Computed values

Task: estimate the QSGW result for HgSnF₆ (R3̄).
Answer: calculated smallest direct gap 7.571 eV

Task: estimate the DD-PBE0 result for tetragonal tungsten bronze K₂LaNb₅O₁₅ (P4/mbm) (-1.2% biaxial strain in the (001) plane).
Answer: calculated smallest direct gap 3.848 eV

Q: What does M08-HX give for Rb4Te3Se (Pm) (-1.5% biaxial strain in the (001) plane)?
A: The calculated smallest direct gap is 3.918 eV.

Q: What does DFT-LDA give for PbSrSbBr (R3m)?
A: The calculated smallest direct gap is 1.079 eV.